Calculated properties

formula  case  method  remark  initial-state Ga 1s binding-energy shift (relative to its element's mean in the defect-free film) [eV]  initial-state Ga 1s binding-energy shift (relative to the same atom without the defect) [eV]
a-Ga-Zn-O (cation ratio Ga:Zn = 2:1)  Ga atom (bonded to 4 O; 2.91 Å from the defect) at interstitial H (charge -1; as H on metal; nearest metals Ga at 1.6 Å, Zn at 1.8 Å, Ga at 2.9 Å, Ga at 3.2 Å and Zn at 3.2 Å)  DFT (r2SCAN)  not checked against measurements; a learned potential made the glass; usually not the lowest form at this charge; without the cell's charged background, about 0.2 eV higher per unit of positive charge; with the core hole its sign may differ  -0.26  -0.30
amorphous Ga-Zn oxide (Ga:Zn = 1:1)  Ga atom (bonded to 4 O; 3.74 Å from the defect) at an O vacancy holding two H (charge 0; as two H on metals; the missing O was bonded to 1 Ga and 2 Zn; nearest metals Ga at 1.8 Å, Zn at 2.0 Å, Zn at 2.1 Å, Zn at 2.8 Å and Zn at 3.7 Å)  DFT (r2SCAN)  not checked against measurements; a learned potential made the glass; with the core hole its sign may differ  -0.29  0.02
amorphous In-Ga-Zn-O (In:Ga:Zn = 1:4:1)  Ga atom (neighbours O at 1.87, 1.93, 2.00, 2.00 and 2.02 Å; nearest metal Ga at 2.77 Å; 2.17 Å from the defect) at an O vacancy (charge +2; the missing O was bonded to 1 In and 2 Ga; nearest metals In at 1.8 Å, Ga at 2.2 Å, Ga at 2.5 Å, In at 3.2 Å and Ga at 3.5 Å)  DFT (r2SCAN)  not checked against measurements; a learned potential made the glass; includes a lasting rearrangement of the glass; without the cell's charged background, about 0.2 eV higher per unit of positive charge; with the core hole its sign may differ  0.39  0.56
a-In-Ga-O (cation ratio In:Ga = 1:2)  Ga atom (bonded to 4 O; to 5 O without the defect; 2.44 Å from the defect) at an O vacancy holding one H (charge -1; as H on metal; the missing O was bonded to 1 In and 2 Ga; nearest metals Ga at 1.8 Å, In at 2.1 Å, Ga at 2.4 Å, In at 3.0 Å and Ga at 3.6 Å)  DFT (r2SCAN)  not checked against measurements; a learned potential made the glass; it may ionize in a larger cell; metals trap two of the electrons, and in HSE06 such forms are almost never as stable as charge +1; without the cell's charged background, about 0.2 eV higher per unit of positive charge; with the core hole its sign may differ  -0.03  0.03
amorphous In-Ga-Zn oxide (In:Ga:Zn = 2:1:3)  Ga atom (bonded to 4 O; 3.78 Å from the defect) at interstitial H (charge +1; as a hydroxyl; nearest metals In at 2.7 Å, In at 2.8 Å, Zn at 2.8 Å, Zn at 2.8 Å and Ga at 3.1 Å)  DFT (r2SCAN)  not checked against measurements; a learned potential made the glass; includes a lasting rearrangement of the glass; without the cell's charged background, about 0.2 eV higher per unit of positive charge; with the core hole its sign may differ  -0.31  0.02
amorphous In-Ga-Zn-O (In:Ga:Zn = 1:1:2)  Ga atom (with a share of the trapped electrons; neighbours O at 1.86, 1.87 and 1.95 Å; nearest metal In at 2.58 Å; 2.98 Å from the defect) at interstitial H (charge -1; as a hydroxyl; nearest metals Zn at 2.5 Å, Ga at 2.5 Å, Zn at 2.6 Å, Ga at 2.7 Å and Zn at 2.8 Å)  DFT (r2SCAN)  not checked against measurements; a learned potential made the glass; metals trap two of the electrons, and in HSE06 such forms are almost never as stable as charge +1; includes a lasting rearrangement of the glass; without the cell's charged background, about 0.2 eV higher per unit of positive charge; with the core hole its sign may differ  0.10  0.17
a-Ga-Zn-O (cation ratio Ga:Zn = 5:1)  Ga atom (bonded to 5 O; 3.71 Å from the defect) at an O vacancy (charge +2; the missing O was bonded to 3 Ga; nearest metals Ga at 1.5 Å, Ga at 2.0 Å, Ga at 2.8 Å, Ga at 3.0 Å and Ga at 3.4 Å)  DFT (r2SCAN)  not checked against measurements; a learned potential made the glass; without the cell's charged background, about 0.2 eV higher per unit of positive charge; with the core hole its sign may differ  -0.32  0.00
a-Ga-Zn-O (cation ratio Ga:Zn = 1:2)  Ga atom (bonded to 5 O; 2.40 Å from the defect) at interstitial H (charge +1; as a hydroxyl; nearest metals Ga at 2.4 Å, Zn at 2.5 Å, Zn at 2.6 Å, Zn at 2.8 Å and Ga at 2.9 Å)  DFT (r2SCAN)  not checked against measurements; a learned potential made the glass; includes a lasting rearrangement of the glass; without the cell's charged background, about 0.2 eV higher per unit of positive charge; with the core hole its sign may differ  0.55  0.11
amorphous In-Ga-Zn-O (In:Ga:Zn = 2:3:1)  Ga atom (with a share of the trapped electrons; neighbours O at 1.81, 1.91 and 1.95 Å; nearest metal In at 2.57 Å; 3.46 Å from the defect) at interstitial H (charge -1; as a hydroxyl; nearest metals Ga at 2.3 Å, Zn at 2.5 Å, Zn at 2.8 Å, Ga at 2.9 Å and In at 2.9 Å)  DFT (r2SCAN)  not checked against measurements; a learned potential made the glass; it may ionize in a larger cell; metals trap two of the electrons, and in HSE06 such forms are almost never as stable as charge +1; without the cell's charged background, about 0.2 eV higher per unit of positive charge; with the core hole its sign may differ  -0.42  -0.42
Ga2O3 in the amorphous phase  Ga atom (bonded to 4 O; 3.27 Å from the defect) at an O vacancy holding one H (charge +1; as H on metal; the missing O was bonded to 3 Ga; nearest metals Ga at 1.8 Å, Ga at 2.1 Å, Ga at 2.4 Å, Ga at 3.2 Å and Ga at 3.5 Å)  DFT (r2SCAN)  not checked against measurements; a learned potential made the glass; without the cell's charged background, about 0.2 eV higher per unit of positive charge; with the core hole its sign may differ  0.22  -0.01
amorphous In-Ga-Zn oxide (In:Ga:Zn = 1:3:2)  Ga atom (bonded to 4 O; 3.42 Å from the defect) at an O vacancy holding two H (charge +2; as one H on metal and a hydroxyl; the missing O was bonded to 2 Ga and 2 Zn; nearest metals Zn at 1.5 Å, Ga at 1.9 Å, Zn at 2.2 Å, Ga at 2.3 Å and Ga at 3.3 Å)  DFT (r2SCAN)  not checked against measurements; a learned potential made the glass; without the cell's charged background, about 0.2 eV higher per unit of positive charge; with the core hole its sign may differ  0.15  0.04
a-In-Ga-O (cation ratio In:Ga = 1:5)  Ga atom (bonded to 5 O; 3.71 Å from the defect) at interstitial H (charge +1; as a hydroxyl; nearest metals Ga at 2.4 Å, Ga at 2.5 Å, Ga at 2.7 Å, Ga at 2.7 Å and In at 3.5 Å)  DFT (r2SCAN)  not checked against measurements; a learned potential made the glass; includes a lasting rearrangement of the glass; without the cell's charged background, about 0.2 eV higher per unit of positive charge; with the core hole its sign may differ  -0.30  -0.02
InGaZnO4 in the amorphous phase  Ga atom (bonded to 4 O; 3.96 Å from the defect) at an O vacancy holding one H (charge -1; as H on metal; the missing O was bonded to 2 In, 1 Ga and 1 Zn; nearest metals In at 1.8 Å, Zn at 1.9 Å, Ga at 2.3 Å, In at 2.6 Å and Zn at 3.0 Å)  DFT (r2SCAN)  not checked against measurements; a learned potential made the glass; it may ionize in a larger cell; metals trap two of the electrons, and in HSE06 such forms are almost never as stable as charge +1; without the cell's charged background, about 0.2 eV higher per unit of positive charge; with the core hole its sign may differ  -0.16  -0.07
a-In-Ga-O (cation ratio In:Ga = 2:1)  Ga atom (bonded to 4 O; 3.95 Å from the defect) at an O vacancy (charge +2; the missing O was bonded to 2 In and 2 Ga; nearest metals In at 2.1 Å, Ga at 2.2 Å, In at 2.2 Å, Ga at 2.5 Å and Ga at 3.7 Å)  DFT (r2SCAN)  not checked against measurements; a learned potential made the glass; without the cell's charged background, about 0.2 eV higher per unit of positive charge; with the core hole its sign may differ  -0.03  -0.09
amorphous In-Ga-Zn-O (In:Ga:Zn = 3:2:1)  Ga atom (bonded to 4 O; to 5 O without the defect; 2.07 Å from the defect) at an O vacancy (charge +2; the missing O was bonded to 1 In and 2 Ga; nearest metals Ga at 1.9 Å, Ga at 2.1 Å, In at 2.1 Å, In at 3.3 Å and Ga at 3.5 Å)  DFT (r2SCAN)  not checked against measurements; a learned potential made the glass; includes a lasting rearrangement of the glass; without the cell's charged background, about 0.2 eV higher per unit of positive charge; with the core hole its sign may differ  0.38  0.61
amorphous In-Ga-Zn-O (In:Ga:Zn = 2:1:2)  Ga atom (bonded to 5 O; 3.12 Å from the defect) at an O vacancy with one H 3.5 Å away (charge -1; as H on metal; the missing O was bonded to 2 In and 1 Zn; the metals nearest to the vacant site are In at 1.6 Å, Zn at 1.7 Å, Zn at 1.8 Å, In at 3.6 Å and Zn at 4.0 Å)  DFT (r2SCAN)  not checked against measurements; a learned potential made the glass; metals trap two of the electrons, and in HSE06 such forms are almost never as stable as charge +1; without the cell's charged background, about 0.2 eV higher per unit of positive charge; with the core hole its sign may differ  0.26  0.12